Simulation summary

compound & symmetry & method & calculated smallest direct gap [eV] \\
\hline
BaNi$_{4}$O$_{8}$ & R-3m & r2SCAN+U & 0.48 \\